Y/P co-doped tetragonal Hf<sub>0.5</sub>Zr<sub>0.5</sub>O<sub>2</sub> (P42/nmc) with 3.12% Y and 3.12% P on the cation sites, stress-free, one quasi-random Hf15Zr15YPO64 cell by DFT (PBEsol) (remark: not checked against measurements) -> min(a<sub>pc</sub>, b<sub>pc</sub>, c<sub>pc</sub>) 5.063 Å, b<sub>pc</sub> (a<sub>pc</sub> ≤ b<sub>pc</sub> ≤ c<sub>pc</sub>) 5.069 Å, longest pseudocubic lattice parameter 5.169 Å
polar orthorhombic (Pca21) HfO2 with Al on 12.5% of the cation sites and compensating vacancies on 3.12% of the O sites, (111) film at -2% biaxial strain, one quasi-random Hf28Al4O62 cell, uniform polarization reversal with oxygen crossing the cation planes, through Pbcm by r2SCAN meta-GGA (remark: the same calculation in r2SCAN+rVV10 missed its lab check; a more distorted form of the stress-free polar phase is lower; real films switch at far lower fields) -> forward intrinsic coercive field (maximum-slope estimate from the switching path) 19.2 MV/cm, E<sub>c</sub> (intrinsic, max. path slope, backward) 18.3 MV/cm
reaction Ru(Me-amd)2(CO)2* → Ru(CH3NC(CH3)NCH2)(Me-amd)(CO)2* + H* on Ru(10-15) precovered with 1.8 Me-amd per nm², 1.69 nm² cell, Me-amd: N,N'-dimethylacetamidinate by harmonic transition-state theory on RPBE//rev-vdW-DF2 (remark: may be too fast, as any rise to the separated fragments isn't counted) -> log10 of the reactive sticking coefficient at 300 °C, neglecting site blocking by the layer -26.9
diamond cubic silicon, cadmium substitutional (CdSi), net spin 1 μB at charge -1 and 0 μB at charge -2 by DD-r2SCAN (remark: such values missed their lab check) -> photoluminescence linewidth at 0 K for recombination of a conduction-band electron with the defect in charge state -1 0.13 eV
BiSbTe3 (P2/m), interstitial Ru, an ordered alloy by r2SCAN+rVV10 (remark: this charge state isn't settled) -> minimum Ru–Sb interatomic distance in charge state 0 2.70 Å
the gas-phase ion-pair formation e⁻ + SeCl(NEt2) → SeCl⁻ + NEt2⁺ (rearranged) + e⁻ by ωB97M-V//ωB97X-D3(BJ) (remark: not checked against measurements) -> thermochemical threshold E<sub>th</sub>(0 K) 4.97 eV
W diffusion along the coincidence interface of Ru(0001) with Si-terminated 3C-SiC(111), matched at 4:3 surface cells, rotated by 30°, SiC strained by 1.4% and 1.4% by RPBE (remark: the same calculation in r2SCAN missed its lab check; an idealized interface) -> activation energy for migration of the W–vacancy pair on Ru sites along [2-1-10] 2.21 eV, activation energy for migration of the W–vacancy pair on Ru sites along [01-10] 2.21 eV
substrate-free HfO<sub>2</sub> film 8 cation layers thick, cut parallel to the (112) plane of the tetragonal P42/nmc crystal, indexed on a 3.6 × 3.6 × 5.2 Å cell, with 1 H2O taken up on each face per 36 Å² cell by r2SCAN on r2SCAN+rVV10 geometries (remark: not checked against measurements; it may have no barrier to the lower form; sensitive to the arrangement of H; only metastable) -> absolute difference in E<sub>vac</sub> between the top and bottom surfaces 0.01 eV
CoH(PF<sub>3</sub>)<sub>4</sub> adsorbed on the Si-terminated CoSi<sub>2</sub>(111) surface precovered with 16.1 Si atoms/nm², 1.49 nm² cell by r2SCAN+rVV10//rev-vdW-DF2 (remark: the same calculation in rev-vdW-DF2 missed its lab check on clean surfaces) -> adsorption energy ΔE<sub>ads</sub> (exothermic negative) -0.57 eV, adsorption energy relative to that on the clean surface (positive = destabilized) 0.04 eV
amorphous In-Ga-Zn oxide (In:Ga:Zn = 5:1:3), In atom (with a share of the trapped electrons; neighbours O at 2.17, 2.20, 2.25 and 2.36 Å; nearest metal Ga at 2.66 Å; 4.73 Å from the defect) at an O vacancy holding one H (charge -1; as H on metal; the missing O was bonded to 1 In, 1 Ga and 1 Zn; nearest metals Zn at 1.5 Å, In at 2.1 Å, Ga at 2.5 Å, Zn at 3.3 Å and Zn at 3.4 Å) by r2SCAN meta-GGA (remark: not checked against measurements; a learned potential made the glass; it may ionize in a larger cell; metals trap two of the electrons, and in HSE06 such forms are almost never as stable as charge +1; without the cell's charged background, about 0.2 eV higher per unit of positive charge; with the core hole its sign may differ) -> initial-state ΔBE(In 1s) vs. the In mean in the defect-free film 0.18 eV, initial-state In 1s core-level shift (CLS) from the same atom's binding energy in the pristine structure 0.32 eV
wurtzite gallium nitride (P6<sub>3</sub>mc), tin–calcium complex (SnGa–CaGa), charge 0, atom: Sn with 4 N at 2.00 to 2.06 Å, part of the defect by HSE06 ΔSCF on r2SCAN geometries (remark: such values missed their lab check, which had only other elements) -> Sn 3d core-level binding energy shift relative to substitutional Sn on the Ga site in charge state +1 -0.49 eV
aqueous conversion of [Zn(NH2OH)3(H2O)3]²⁺ (octahedral, singlet, ligand bound by 1 O on N and 2 amine N, protonated at O on N ×2 and amine N) to [Zn(NH2OH)3(H2O)2]²⁺ (trigonal bipyramidal, singlet, ligand bound by 3 amine N, protonated at O on N ×3), balanced by liquid water; ligand, in any protonation state: hydroxylamine by ωB97M-V/SMD//B3LYP-D4 with no outer waters (remark: not checked against measurements) -> standard free energy change ΔG° at 25 °C 7.0 kJ mol⁻¹
first intermediate in the aqueous cleavage of the Si-O bond of SiF3-OTi(OH)3 (a cluster model of a silicate of Ti) by water, 3 further explicit waters, in pure water, associative path; at this point: adduct by B3LYP-D4/C-PCM -> Si–O(leaving group) distance 1.654 Å
rutile tin dioxide (P4<sub>2</sub>/mnm), ruthenium replacing tin (RuSn), charge 0, spin 1, about D2h symmetry, nucleus: Sn with 6 O at 2.05 to 2.10 Å, 3.7 Å from the atom with the most spin, mean of 4 alike by DD-PBE0 on HSE06 geometries -> ∫(ρ↑ − ρ↓) dV over the atom's Voronoi cell 0.003 electrons
TiF<sub>2</sub>(OH)<sub>3</sub>(H<sub>2</sub>O)²⁻ (aq), octahedral, doublet by ωB97M-V/SMD//B3LYP-D4 with 12 explicit outer waters -> sum of IAO charges on the outer-shell water molecules -0.61 e
2×1-reconstructed clean Si(001), reaction AsH3(g) → AsH2* + H* (dissociative adsorption; AsH2 goes to the As atom and H to the Si atom) at the two atoms of one dimer (bare Si and bare As), 2.36 nm² cell by r2SCAN+rVV10 -> As-As bond length of the newly formed bond in the product 2.44 Å, bond distance of the new H-Si bond in the product state 1.49 Å
O interstitial near the amorphous Al<sub>2</sub>O<sub>3</sub>/amorphous InGaZn<sub>4</sub>O<sub>7</sub> interface, 4.3 Å into the amorphous InGaZn4O7 from interface 1, bonded to 1 Ga + 1 In + 2 Zn at charge 0, bonded to 2 Al + 1 In + 1 Zn at charge -2 by HSE06 hybrid DFT (remark: one site in one model; its depth differs with its charge) -> total spin magnetization in charge state -2 0.00 μB, O–Al bond length, the shortest bond of the O atom, in charge state -2 1.872 Å, IAO charge of the O atom, charge state -2 -0.98 e
amorphous In-Ga-Zn oxide (In:Ga:Zn = 1:3:6), O atom (of a hydroxyl; neighbours Zn at 1.94 Å (which has 4 O), Zn at 1.99 Å (5 O), Zn at 2.07 Å (5 O); H at 0.991 Å; 0.99 Å from the defect) at interstitial H (charge +1; as a hydroxyl; nearest metals Zn at 2.3 Å, Zn at 2.4 Å, Zn at 2.5 Å, Ga at 2.8 Å and Zn at 2.8 Å) by r2SCAN meta-GGA (remark: such values missed their lab check; a learned potential made the glass) -> ¹⁷O QCC (C_Q) -4.63 MHz, asymmetry parameter η of the electric field gradient tensor 0.32
ordinary Si-O bond near the interface of HfSiO<sub>4</sub> with Si(001), 0.1 Å into the Si from interface 1, the upper (001) face of Si against HfSiO4, total charge 0, reaction: among the atoms of Si-O + H2O, a step that breaks O-H and forms Si-O and O-H by HISS (remark: one path at one site in one model; not checked against measurements) -> reaction energy 1.26 eV
NO adlayer on Al-terminated NiAl(100), 1.0 nm² cell by optB88-vdW//rev-vdW-DF2 (remark: not checked against measurements; the surface itself rearranges; a forced packing, past saturation) -> ΔE<sub>ads</sub> per adsorbate (mean, 14.1 nm^-2, negative = exothermic) -2.26 eV
a free-standing (101) film of 8 cation layers cut from polar orthorhombic (Pca21) ZrO2, polar axis c, with 1 × (O added as a peroxide) on each face per 37 Å² cell by one-shot HSE06 on r2SCAN+rVV10 orbitals and geometries (remark: not checked against measurements; the bare film is only metastable; it may have no barrier to the lower form; only metastable) -> ionization energy shift with respect to the bare film (referenced to the bulk band edge, average of both faces) 0.49 eV
the reaction CH2CHCH* → CHCHCH* + H* on Si/Ti-terminated C54-TiSi2(131) (axes a < b < c) by harmonic transition-state theory on optB88-vdW//rev-vdW-DF2 (remark: the same calculation in rev-vdW-DF2 missed its lab check on barriers) -> log10(k<sub>f</sub>/s⁻¹) at 200 °C 5.7, log10(k<sub>f</sub>/s⁻¹) at 300 °C 6.9, log10(k<sub>f</sub>/s⁻¹) at 400 °C 7.7, log10 of the reverse reaction rate per site in s⁻¹ at unit coverages and 300 °C 7.6
Cu<sub>2</sub>O(111) (clean surface), O atom (bonded to H and C; donating 2 H bonds to O) of intact adsorbed acetylacetone (enol), coverage 0.81 per nm² by PBEsol ΔSCF on r2SCAN+rVV10 geometries (remark: not checked against measurements; another termination may be more stable; the surface is metastable, as it has a lower form; includes a rearrangement of the slab; less sure, as electrons probably drifted into a level that the hole pulls down) -> ΔBE of O 1s with respect to O bonded to H and C in isolated gas-phase acetylacetone -0.08 eV
pristine m-WO<sub>3</sub>(001) surface, band of the antisymmetric Mo-O stretch of O bonded to Mo and W (mixed with the W-O stretch of O bonded to Mo and W; one mode per cell) at the reacting site after the step MoO2Cl2 → MoO2Cl* + Cl*, 1.1 nm² cell by rev-vdW-DF2 (remark: not checked against measurements; the product may have lower forms; less sure, as it couples to atoms that were held) -> absolute IR intensity A per cell (E-field perpendicular to the surface) 98 km/mol
zinc blende indium phosphide (F-43m), palladium replacing indium (PdIn), net spin 3 μB at charge 0 and 2 μB at charge -1 by HISS (remark: the spin is unsure; such values missed their lab check) -> vertical optical emission energy, conduction band to defect, charge 0 before capture 0.76 eV, vertical photoionisation energy for electron release from charge state -1 1.14 eV, E<sub>em</sub> for hole capture at q = -1 (vertical, if radiative) 0.59 eV, E<sub>opt</sub> (vertical), hole photoionization to the valence band from charge 0 0.97 eV
a-Al<sub>2</sub>O<sub>3</sub> functionalized with OH at 7.2 groups/nm², C atom (bonded to 3 H and C) of intact adsorbed EtNH2, coverage 0.90 per nm² by HSE06 ΔSCF on r2SCAN+rVV10 geometries (remark: one small patch, and a learned potential made the glass; the surface is metastable, as it has a lower form) -> C 1s BE (vs. E<sub>vac</sub> of the adsorbate-free surface, one-point calibration to experiment) 291.09 eV
InGaZnO<sub>4</sub>:Ti (R3m, 25% substitution on the Zn site, [Ti] = 3.1×10²¹ cm⁻³), crystal with Ga and Zn in separate layers, periodic array of neutral dopants, at the undoped r2SCAN lattice, site symmetry m, no spin-orbit coupling by LAK on r2SCAN geometries (remark: not checked against measurements; another form is close in energy, and other methods may prefer it; the valence band edge is ill-defined) -> mean energy of the second-lowest majority-spin titanium d level in the conduction band above the valence band maximum 4.21 eV, E<sub>min</sub> − E<sub>VBM</sub> of the second-lowest majority-spin Ti d level in the conduction band 3.94 eV, top of the next-to-lowest majority-spin-channel Ti d band inside the conduction band, referenced to the VBM 4.29 eV, filling of the second-lowest majority-channel Ti d resonance in the conduction band 0.0 %, fraction on the titanium atom of the second-lowest majority-spin Ti d level in the conduction band 74 %
amorphous Ga-Zn oxide (Ga:Zn = 1:5), Ga atom (bonded to 4 O; 2.63 Å from the defect) at an O vacancy (charge 0; the missing O was bonded to 1 Ga and 3 Zn; nearest metals Zn at 1.5 Å, Zn at 1.6 Å, Zn at 1.6 Å, Ga at 2.6 Å and Zn at 3.2 Å) by HSE06 on r2SCAN geometries (remark: such values missed their lab check; a learned potential made the glass) -> C_Q(⁷¹Ga) -19.3 MHz
pristine Cu(111), one impact of a neutral 25 eV Ne atom, incident along the normal, on a line that passes 0.71 Å from Cu at the top and 1.90 Å from Cu at the top, slab at 0 K, depths below the host's highest atom, negative above it by r2SCAN molecular dynamics (remark: the pseudopotentials make the closest collision's repulsion too low; one trajectory, not a mean) -> slab KE at t = 114.7 fs 4.27 eV, slab KE at t = 533.2 fs 3.42 eV
amorphous In-Zn oxide (In:Zn = 5:1), In atom (bonded to 5 O and 1 H; to 5 O without the defect; 2.02 Å from the defect) at an O vacancy holding one H (charge -1; as H on metal; the missing O was bonded to 3 In; nearest metals In at 1.7 Å, In at 2.0 Å, In at 2.3 Å, In at 2.9 Å and Zn at 3.4 Å) by LAK on r2SCAN geometries (remark: such values missed their lab check, which had only other elements; a learned potential made the glass; the structure isn't a minimum in HSE06; it may ionize in a larger cell; metals trap two of the electrons, and in HSE06 such forms are almost never as stable as charge +1) -> ¹¹⁵In C_Q -133 MHz
HZO (HfZrO<sub>4</sub>) (Pc), hydrogen–tungsten complex (H<sub>i</sub>–W<sub>Hf</sub>), net spin 2 μB at charge +1 and 1 μB at charge 0, in a metastable form at charge +1 by HISS (remark: a lower electronic state was found; one vibration describes it poorly; such values missed their lab check) -> Huang–Rhys factor in charge state +1, starting from the geometry of charge state 0 42, effective phonon frequency ħΩ for charge state +1 in the +1/0 configuration coordinate diagram 87 meV, Huang–Rhys factor in charge state 0, starting from the geometry of charge state +1 23, effective phonon frequency ħΩ for charge state 0 in the +1/0 configuration coordinate diagram 95 meV
argutite (germanium dioxide), vacancy–aluminum complex (VO–AlGe), in its lowest form at each charge by DD-r2SCAN (remark: not checked against measurements) -> lowest of the three principal elastic dipole components, charge -1, Fermi level pinned to the VBM (positive = lattice dilation) -8.1 eV, second-largest principal value of the elastic dipole tensor P<sub>ij</sub> at q = -1 with the Fermi level at the valence band edge (positive sign for expansion) 0.8 eV, largest elastic dipole eigenvalue at charge -1, Fermi energy at the valence-band maximum (positive if the lattice expands) 8.0 eV